Calculated properties

The (100) surface of LiAgMoO4 (I-4) (5.0 Å film) was studied in HSEsol, where its electron affinity equals 3.55 eV.
A (111) film of CeO2 (about 9 Å thick) was studied in PBEsol, where its electron affinity equals 4.39 eV.
Cs₂MnSnTe₄ (P1̄) was studied in r2SCAN+rVV10, where its largest spin moment on one atom equals 4.504 μB.
In_Mg in MgYCuP₂ (P3m1) (1 out of 9) was studied in PET-OMat-S (machine-learned potential), where its substitution energy equals 1.44 eV.
Within r2SCAN+SOC, As_S (site 3 of 3) in ordered PbS₀.₇₅Se₀.₂₅ (Cmmm) (1 out of 12) is found to have a substitution energy of 1.60 eV.
RbNdO₂ (R3̄m) was studied in r2SCAN, where its largest spin moment on one atom equals 2.678 μB.
Within PBEsol, V₂TiO₅ (Cmcm) is found to have a calculated band gap of 0.00 eV.
Within PBEsol+DMFT, Ca₂MnSnSe₄ (P2/m) is found to have a largest lasting moment of a d shell in the paramagnet of 4.862 μB and a largest instantaneous moment of a d shell of 4.876 μB.
The (010) surface of Ag2AsS3 (Imm2) (22.8 Å film) was studied in LDA, where its calculated band gap equals 0.00 eV.
Ag_Ti in B2 TiRu (1 out of 16) was studied in r2SCAN, where its density of states within about 0.4 eV of the Fermi level equals 0.331 states/eV per atom.
Within r2SCAN+D3(BJ), F_O in K₄IrO₄ (C2/m) (1 out of 16) is found to have a largest spin moment on one atom of 1.354 μB.
Sn_Al in Cr₂AlC (R3̄m) (1 out of 7) was studied in LDA, where its density of states within about 0.4 eV of the Fermi level equals 0.981 states/eV per atom, its spin polarisation near the Fermi level equals -6.66 %, its net spin moment of the cell equals 6.23 μB and its largest spin moment on one atom equals 0.482 μB.